Compound & Case & Method & Remark & Result \\
\hline
reaction H2O2* → OOH* + H* on Rh(111) precovered with 1.3 hfac per nm² & 1.57 nm² cell, hfac: hexafluoroacetylacetonate & optB88-vdW//rev-vdW-DF2 & the same calculation in rev-vdW-DF2 missed its lab check on clean surfaces' barriers; an adsorbed state may be short-lived; only an estimate, as no saddle converged; a reactant or product has no intact minimum & forward barrier Ea,fwd, referenced to the adsorbed reactant 0.98 eV \\
the reaction Ru(EtCp)2* → Ru(cyclo[C(CH2CH3)CCHCHCH])(EtCp)* + H* on Ru(10-15) precovered with 5.9 NH per nm² & 1.69 nm² cell & optB88-vdW//rev-vdW-DF2 & the same calculation in rev-vdW-DF2 missed its lab check on clean surfaces' barriers; the layer rearranges into a higher form than its reference, and a lower one may exist; an adsorbate's ring lies on the surface, and has nearly left its metal; an adsorbed state may be short-lived; the search may have missed a lower arrangement of the layer; the barrier may be too low, as DFT didn't follow the whole path & forward barrier Ea,fwd, referenced to the adsorbed reactant 0.31 eV \\
CCHCCC(ads) → CCHCC(ads) + C(ads) on mixed-terminated (Al/Ru) RuAl(110) & - & rev-vdW-DF2 & this method missed its lab check & forward barrier Ea,fwd, referenced to the adsorbed reactant 1.03 eV \\
CN_ads → C_ads + N_ads on Mo(321) (C precoverage = 9.0 nm⁻²) & 1.11 nm² cell & RPBE//rev-vdW-DF2 & the surface itself rearranges; the search may have missed a lower arrangement of the layer; may include a further rebuilding of the surface & forward barrier Ea,fwd, referenced to the adsorbed reactant 1.48 eV; activation energy of the reverse reaction from the separately adsorbed products 2.14 eV; ΔΔE_TS (covered − clean, each vs. gas phase) 0.99 eV \\
the reaction CH2CHCCH* → CHCHCCH* + H* on Ir(100) & - & rev-vdW-DF2 & this method missed its lab check & forward barrier Ea,fwd, referenced to the adsorbed reactant 0.30 eV; TS energy vs. gas-phase reactant -4.23 eV \\
surface decomposition of Al(CH2CHCH2)Cl* to Al(CH2CHCH2)* + Cl* on the Al termination of NiAl(100) & - & rev-vdW-DF2 & this method missed its lab check & forward barrier Ea,fwd, referenced to the adsorbed reactant 0.27 eV \\
reaction Mo((CH3)3CN)2(CH3NCH2)(N(CH3)2)* → Mo((CH3)3CN)2(N(CH3)2)* + CH3NCH2* on Mo/Si-terminated tetragonal MoSi2(110) & - & r2SCAN+rVV10//rev-vdW-DF2 & the same calculation in rev-vdW-DF2 missed its lab check; the barrier may be too low, as DFT didn't follow the whole path & forward barrier Ea,fwd, referenced to the adsorbed reactant 0.39 eV \\
the reaction SiH3CH3* → CH3* + SiH3* on Si-terminated CoSi2(111) precovered with 0.7 iPr-dad per nm² & 1.49 nm² cell, iPr-dad: 1,4-diisopropyl-1,4-diazabutadiene & r2SCAN+rVV10//rev-vdW-DF2 & the same calculation in rev-vdW-DF2 missed its lab check on clean surfaces' barriers & forward barrier Ea,fwd, referenced to the adsorbed reactant 1.92 eV; activation energy of the reverse reaction from the separately adsorbed products 2.92 eV; TS energy vs. gas-phase reactant 1.56 eV \\
CH3C(CH3)OH* → CH3C(CH2)OH* + H* on Pt(111) & - & r2SCAN+rVV10//rev-vdW-DF2 & the same calculation in rev-vdW-DF2 missed its lab check & forward barrier Ea,fwd, referenced to the adsorbed reactant 0.65 eV \\
dissociation of adsorbed SiBr2Cl into adsorbed SiBrCl and Br on Si/Ti-terminated C54 TiSi2(131) (a < b < c setting) & - & optB88-vdW//rev-vdW-DF2 & the same calculation in rev-vdW-DF2 missed its lab check; the saddle is mainly another motion than the bond's breaking; further bonds break past the saddle & forward barrier Ea,fwd, referenced to the adsorbed reactant 0.48 eV \\
elementary step SiH2Cl2* → SiH2Cl* + Cl* on the Co/Si-terminated CoSi(100) surface precovered by 1.3 iPr-amd nm⁻² & 1.56 nm² cell, iPr-amd: N,N'-diisopropylacetamidinate & optB88-vdW//rev-vdW-DF2 & the same calculation in rev-vdW-DF2 missed its lab check on clean surfaces' barriers; it may split as it lands; the barrier may be too high, as the path starts above the reactants' lowest state & forward barrier Ea,fwd, referenced to the adsorbed reactant 0.64 eV \\
the reaction Ni(CO)4* → Ni(CO)3* + CO* on Ni/Si-terminated NiSi(111) precovered with 7.8 Ni per nm² & 1.16 nm² cell & optB88-vdW//rev-vdW-DF2 & the same calculation in rev-vdW-DF2 missed its lab check on clean surfaces' barriers; an adsorbed state may be short-lived; it may split as it lands; the saddle is mainly another motion than the bond's breaking & forward barrier Ea,fwd, referenced to the adsorbed reactant 0.04 eV \\
reaction Cu(acac)* → Cu* + acac* on Al/Cu-terminated η2-CuAl(001) (axes b < c < a) & acac: acetylacetonate & optB88-vdW//rev-vdW-DF2 & the same calculation in rev-vdW-DF2 missed its lab check & forward barrier Ea,fwd, referenced to the adsorbed reactant 0.62 eV \\